Simulation summary

crystal; symmetry; theory; lowest zone-centre optic mode frequency (negative when imaginary) [1/cm]
NiPdZn2As2; P-4m2; PET-OMat-S (machine-learned potential); 63.11